Computed values

Task: estimate the DFT-r2SCAN result for interstitial C at the coincidence interface of tetragonal MoSi2(110) with Ti(0001) (lowest-energy site, 1 solute atom per 0.71 nm², 4:9 coincidence of surface unit cells, 0.1° in-plane rotation, Ti strained by 2.8% and 2.5%) (remark: an idealized interface, with no sites tried inside the Ti).
Answer: nearest Ti neighbour distance from the C solute 2.00 Å, nearest Mo neighbour distance from the C solute 2.21 Å and atomic volume of the C solute (Voronoi) 9.9 Å³

Task: estimate the DFT-r2SCAN result for C at the coincidence interface of Ir(111) with Ti(0001) (most stable site, one solute atom per 1.02 nm², matched at 16:13 surface cells, rotated by 13.9°, Ti strained by 2.7% and 2.7%) (remark: an idealized interface, with no sites tried inside the Ti; the interface's composition is only metastable; a lower structure may exist).
Answer: nearest Ti neighbour distance from the C solute 1.99 Å, nearest Ir neighbour distance from the C solute 2.21 Å and atomic volume of the C solute (Voronoi) 9.7 Å³